Simulation summary

the reaction MoOF2* → MoOF* + F* on Mo(321) by r²SCAN+rVV10//rev-vdW-DF2 (remark: this method puts whole depositions too far uphill) -> energy change of the surface reaction, each species adsorbed on its own -0.82 eV
surface reaction chain-C6(ads) → CCCC(ads) + C2(ads) on Rh(111), chain-C6: a chain of bare carbon atoms by optB88-vdW//rev-vdW-DF2 (remark: not checked against measurements) -> energy change of the surface reaction, each species adsorbed on its own 0.42 eV
step with initial state cyclo[C(CH(CH2)(CH3))CHCHC(CH3)CHCH]* and final state cyclo[C(C(CH2)(CH3))CHCHC(CH3)CHCH]* + H* on Ru (10-15) by optB88-vdW//rev-vdW-DF2 (remark: not checked against measurements) -> energy change of the surface reaction, each species adsorbed on its own -0.61 eV
HF* → F* + H* on Co/Si-terminated CoSi(100) by r²SCAN+rVV10//rev-vdW-DF2 (remark: not checked against measurements; the slab's lower magnetic state isn't used) -> energy change of the surface reaction, each species adsorbed on its own -1.16 eV
(0001)-oriented α-Al2O3 with a hydroxylated surface, 15.3 bridge-bonded OH per nm², reaction O-H* + ZrCl4 → O-ZrCl3* + HCl (first ligand exchange), 1.37 nm² cell by r²SCAN+rVV10 (remark: not checked against measurements; other bonds change too) -> reaction energy after desorption of the gaseous product, relative to the separated reactants -1.67 eV, ΔE_rxn from the separated reactants to the adsorbed products, prior to desorption -2.37 eV, desorption energy of the gaseous product 0.70 eV
methylated amorphous SiO2 (a model of SiOCH), with 2.8 Si-CH3 and 1.4 OH per nm², reaction pyrrole → NC4H4* + H* (by N-H scission, opening one of the surface's Si-O bonds), 1.45 nm² cell by ωB97M-V//r²SCAN+rVV10 (remark: not checked against measurements; one patch of a glass that a learned potential made; the slab may have a lower form) -> energy of the adsorbed products relative to the separated reactants 1.06 eV